First-principles data

cubic ordered Hf0.25Zr0.75N (No. 221) / anisotropic Eliashberg theory in r²SCAN / superconducting transition temperature from anisotropic Eliashberg theory with the r2SCAN functional: 13.8 K
TaVC (P3m1), spin-orbit: if heavy / the Boltzmann equation for a metal (r²SCAN, scaled by Ziman's formula, with PBEsol's spin-orbit correction) / phonon-limited resistivity at 77 K from the Ziman formula (r2SCAN, including any spin-orbit correction): 2.80 μΩ cm
rhombohedral InSbSeS2 (No. 166) / r²SCAN+rVV10 / net spin moment: 0.00 Bohr magnetons per atom
trigonal InGeSe3 (No. 162) / r²SCAN+rVV10 / incompressibility: 32 GPa
triclinic K3V5O14 (No. 2), temperature: 300 / r²SCAN+rVV10 / r2SCAN Boltzmann-transport lattice thermal conductivity κ_l along the best-conducting direction at 300 K: 0.86 W/(m K) / κ_L (avg., isotopically pure, 300 K, r2SCAN-BTE): 0.75 W/(m K) / four-phonon (4ph) share of scattering among the phonons responsible for heat transport at 300 K from the Peierls–Boltzmann equation in r2SCAN: 7.5 % / r2SCAN BTE mean free path Λ_50 at 50% thermal conductivity accumulation at 300 K: 18.5 nm / κ_lat along the a axis at 300 K from the phonon Boltzmann equation in r2SCAN: 0.63 W/(m K) / b-axis κ_l at T = 300 K obtained by solving the BTE with the r²SCAN functional: 0.82 W/(m K)
tetragonal TaBO4 (No. 141), temperature: 300 / Boltzmann equation in PET-MAD, on a structure that the potential relaxed and DFT didn't / direction-averaged lattice thermal conductivity at 300 K from the phonon BTE with a machine-learning interatomic potential: 40.32 W/(m K) / BTE-calculated κ_latt in the direction of easiest heat flow at 300 K (ML interatomic potential): 46.41 W/(m K) / MLIP-BTE phonon thermal conductivity at 300 K, minimised over all directions: 37.28 W/(m K) / MLIP-based Boltzmann-transport lattice thermal conductivity anisotropy (highest/lowest direction) at 300 K: 1.24 / average isotopically pure lattice thermal conductivity at 300 K (BTE, machine-learning potential): 40.47 W/(m K) / average phonon linewidth as a percentage of frequency at 300 K from a BTE calculation with a machine learning potential (MLP): 0.70 %
orthorhombic TiNi4H (No. 65) / a learned potential, quasi-harmonic to first order, on a structure that the potential relaxed and DFT didn't / axial thermal expansivity (1/c)(dc/dT) at 300 K from an ML potential: 10.2 ppm/°C
cubic AlN (No. 216), temperature: 300 / r²SCAN / r2SCAN Boltzmann-transport lattice thermal conductivity κ_l along the best-conducting direction at 300 K: 312.84 W/(m K) / κ_L (avg., isotopically pure, 300 K, r2SCAN-BTE): 313.17 W/(m K) / four-phonon (4ph) share of scattering among the phonons responsible for heat transport at 300 K from the Peierls–Boltzmann equation in r2SCAN: 2.0 % / r2SCAN BTE mean free path Λ_50 at 50% thermal conductivity accumulation at 300 K: 170.1 nm / κ_lat along the a axis at 300 K from the phonon Boltzmann equation in r2SCAN: 312.84 W/(m K) / b-axis κ_l at T = 300 K obtained by solving the BTE with the r²SCAN functional: 312.84 W/(m K); vs measured: AlN (P63mc): thermal conductivity = 170 W/(m K) (packaging ceramic)
orthorhombic NdCrB4 (No. 65) / r²SCAN / modulus of rigidity: 187 GPa / elastic modulus: 423 GPa
tetragonal Y2BiTe3 (No. 115), (111) surface plane / r²SCAN+rVV10 / surface energy γ: 0.53 J m⁻²
Ra6IrAu (R3) / r²SCAN / volume: 57.2 Å³ per atom
orthorhombic Zn3AsI3 (No. 25) / r²SCAN+rVV10 / incompressibility: 30 GPa
NiAs-type PtSn / r²SCAN / D_calc: 12.84 g/cm³ / decomposition energy (negative if stable): -84 meV per atom / cohesive energy (E_coh): 5.08 eV per atom / density of states at the Fermi energy: 0.34 per eV per atom; vs measured: density = 13.18 g/cm³ (niggliite, nickeline group)
CsBaSb (Pnma) / HSE / calculated direct gap E_g^dir: 1.89 eV / calculated band-gap energy (incl. SOC): 1.84 eV
monoclinic AlVO4 (No. 12) / r²SCAN / D_calc: 3.71 g/cm³ / decomposition energy (negative if stable): 10 meV per atom / cohesive energy (E_coh): 6.11 eV per atom
rhombohedral Zr7NbW (No. 146), (22-43) surface plane / r²SCAN / surface energy γ: 1.81 J m⁻²